formula, space group, functional, bulk elastic modulus [GPa]
TiFe₂Zn₂₀, Fd-3m, SevenNet-0 (machine-learned potential), 95
Sc₄Pt₂AuAg, R-3m, MACE-MPA-0 (machine-learned potential), 100
La3Ag2, Fmmm, GGA-PBEsol, 42
Ti₂Pt₃, Cmcm, MEAM (force field), 224
SrCaPd₂Ag₂, Imm2, HSE, 67
Zr₅Ti₃O₄, Cm, SevenNet-l3i5 (machine-learned potential), 192
AgCd₂GaO₄, I-42m, SevenNet-l3i5 (machine-learned potential), 97
Hf₂NiSi₂, P4/mbm, PET-OMat-S (machine-learned potential), 156
Mn₄FeNi₅, P4/mmm, PET-OMat-S (machine-learned potential), 150
Ta₃Se₁₂I, P4/mnc, PET-OMat-S (machine-learned potential), 14
Co3Pd4Ni, P-6m2, GGA-PBEsol, 211
Pd₅Cu₄, I4/mmm, PET-OMat-S (machine-learned potential), 156
La3Pt3P2, Cmcm, GGA-PBEsol, 98
K₂O₆IBr, R3m, SevenNet-0 (machine-learned potential), 18
BaMnWO₆, P312, SevenNet-l3i5 (machine-learned potential), 86
Pd4Ni4Sn3Ge, Cm, MACE-MPA-0 (machine-learned potential), 119